[PET-OMat-S (machine-learned potential)] monoclinic ordered Sn0.25Ge0.75Te [Pm], neutral antisite tin on the tellurium sublattice (site 4 of 4), 32-atom simulation cell, with respect to the elemental phases (remark: doubtful: it includes the strain energy of another functional's geometry): defect formation energy = 1.1 eV
[AM05] orthorhombic As3Rb2 [Fmmm], neutral oxygen interstitial, Rb-rich limit, 30-atom supercell (remark: doubtful: it includes the strain energy of another functional's geometry): defect formation energy = -1.9 eV
[DFT (LDA)] monoclinic Mg2Pb3S3Se2 [Cm], neutral lead vacancy defect (site 2 of 3), 30-atom simulation cell, with respect to the elemental phases (remark: doubtful: it includes the strain energy of another functional's geometry): defect formation energy = 2.4 eV
[TPSS] r-Al2Ti, neutral aluminum vacancy defect (next to 6 Al and 6 Ti), Ti-rich limit, 24-atom supercell (remark: doubtful: it includes the strain energy of another functional's geometry): defect formation energy = 1.9 eV